Simulation summary

crystal & symmetry & functional & remark & result \\
\hline
CaCuIn$_{5}$ intermetallic & P4/mmm, no. 123 & r2SCAN & metallic, and in good metals electrons carry most of the heat & electronic thermal conductivity from the Wiedemann–Franz law at 300 K 45 W/m·K; B/G 3.46; longitudinal sound velocity 3.24 km s⁻¹; shear wave velocity 1.48 km s⁻¹; average sound speed v$_{avg}$ 1.67 km s⁻¹; Debye temp. 173 K; lower limit of lattice thermal conductivity 0.42 W/m·K \\
BeSiSb$_{2}$ & I-42d, no. 122 & r2SCAN+rVV10 & - & heat of formation 0.04 eV per atom \\
BaMg2Bi2 & I4/mmm & r2SCAN+rVV10 & - & density of states effective mass for electrons 0.76 mₑ; effective density of states at the conduction band edge at 300 K 1.7e+19 per cm³; energy separation between the two lowest conduction bands 0.00 eV; hole mass 0.30 mₑ; valence band DOS mass 1.0 mₑ; VB effective density of states at 300 K 2.5e+19 per cm³ \\
titanium vanadium oxide (TiV$_{2}$O$_{7}$) & Pa-3, no. 205 & r2SCAN & - & m$_{e}$* 0.90 mₑ \\